| Crystal | Space group | Case | Theory | Result |
|---|---|---|---|---|
| C$_{10}$H$_{14}$B$_{2}$CdCl$_{4}$N$_{2}$O$_{4}$ | P-1 | p-type carriers | r²SCAN with spin–orbit coupling | thermoelectric power at 300 K and a carrier density of 1e+18 cm⁻³ 708 μV/K; thermoelectric power at 300 K and a carrier density of 1e+19 cm⁻³ 510 μV/K; thermoelectric power at 300 K and a carrier density of 1e+20 cm⁻³ 311 μV/K; thermoelectric power at 300 K and a carrier density of 1e+21 cm⁻³ 114 μV/K |
| cesium chromate (Cs$_{2}$CrO$_{4}$) | Pnma | - | DFT (r2SCAN) | main Raman peak position 899 cm-1; percentage share of the strongest Raman line in the spectrum's area 17; scattering efficiency of the most intense Raman band 74 ×10⁻⁹ per cm per sr; total Raman scattering efficiency S 420 ×10⁻⁹ per cm per sr; isotropic average of the electronic dielectric tensor 2.81 |